DFT results

* CdZn2PSb (space group P4mm, #99): DFT-PBE calculated band gap 0.00 eV
* CdB4Ge (space group Pmmm, #47): rSCAN (remark: doubtful: it includes the strain energy of another functional's geometry) energy of formation 0.58 eV/atom
* TiReS2Te2 (space group P-6m2, #187): MS2 density of states within about 0.2 eV of the Fermi level 0.654 states/eV per atom, spin polarisation near the Fermi level 34.34 %, largest spin moment on one atom 0.466 μB
* Fe2Pt3Ni3 (space group P4mm), -1% uniaxial strain along [001]: AM05 density of states within about 0.2 eV of the Fermi level 0.896 states/eV per atom, spin polarisation near the Fermi level -54.86 %, largest spin moment on one atom 2.990 μB
* SnGe (space group R-3m, #166): GFN1-xTB (tight binding) volume 28.4 Å³/atom
* YTaC2 (space group R-3m, #166): DFT-PBEsol density of states at the Fermi level 0.168 states/eV per atom, mean Fermi velocity 5.666 10⁵ m/s, shear modulus (Hill average) 161.9 GPa, Young's modulus (Hill average) 391.7 GPa, elastic constant C11 433.9 GPa, elastic constant C12 105.4 GPa
* Ca2WTeO8 (space group I-4, #82), -3% equibiaxial strain in (100), other strain components zero: DFT-PBEsol energy relative to the unstrained cell 15.55 meV/atom, mean in-plane stress, positive in tension -6.430 GPa
* 10H-SiC (space group P3m1): GFN1-xTB (tight binding) hole mass (harmonic mean over directions) 1.032 m_e; vs observed: SiC (6H, P63mc): hole mass 1 m_e (p-type, Hall measurements)
* RbBe2BO3F2 (space group R32, #155), under uniaxial strain of -1% in the [0001] direction: DFT (LDA) mean electron mass 0.54 m_e
* cubic perovskite calcium zirconium trioxide, at 1.5 GPa: GW (G0W0 from PBE) calculated smallest direct gap 5.374 eV
* HfZr (space group Pm-3m, #221): DFT-PBE energy of formation 0.13 eV/atom
* Ag2CoSn (space group P4/nmm, #129): DFT-PBEsol calculated band gap 0.00 eV
* SnZn2SeTe2 (space group Cm, #8): MACE-MPA-0 (machine-learned potential) lowest optical phonon at the zone centre (negative if imaginary) 18.05 cm⁻¹
* Ni3Pd3Sb2 (space group I-4m2, #119): DFT-PBE calculated band gap 0.00 eV
* zircon-type hafnium(IV) silicate, strained +4.5% in shear between [110] and [001]: HSE06@PBE calculated band gap 7.40 eV; vs observed: unstrained HfSiO4 (amorphous): band gap 6.0 eV
* dititanium nitride (space group P4_2/mnm, #136), keeping the Zr2N lattice: DFT-PBEsol density of states within about 0.2 eV of the Fermi level 0.654 states/eV per atom